Simulation summary

Cr2 N5 Ti1 Zr2 (R3m), neutral missing Cr atom (VCr) (site 1 of 2), supercell size: 40 atoms by PBEsol+DMFT (remark: not the ground state) -> maximum long-time d-shell magnetic moment in the paramagnetic phase 2.216 Bohr magnetons, maximum equal-time d-shell moment 2.623 Bohr magnetons
As1 Li6 P1 S2 Se6 (Cm) by PET-OMAD-S (machine-learned potential) -> V/N 22.0 Å3/atom
Hf1 Mg2 Pd9 (P4/mmm), Cd at the Mg position (CdMg), substituted fraction x = 1/4 by r²SCAN -> unit-cell parameter a 3.963 Å, unit-cell edge length c 11.88 Å, mean dopant–neighbour distance over the 12 closest atoms 2.820 Å, atomic volume change ΔΩ/Ω0 0.811 %
ordered Ba0.5Sr0.5ZnO2 (Amm2) by r²SCAN (remark: doubtful) -> mh* (harmonic average over directions) 1.351 m₀
TiGa3O6 (R3) by HSE06 -> maximum spin magnetic moment on a single atom 0.880 Bohr magnetons
ordered In0.5Ga0.5P(010) (Cm), t_film = 6.0 Å by HISS -> CBM depth below vacuum 4.59 eV
Ag1 Al8 Co6 Ir1 (Pm-3m) by r²SCAN (remark: doubtful) -> total magnetic moment per atom 0.18 μB/atom
ordered Ta2Te2.5Se0.5 (Pm) by optB88-vdW -> mean density of states in a window of roughly ±0.4 eV centred on EF 0.425 states/eV per atom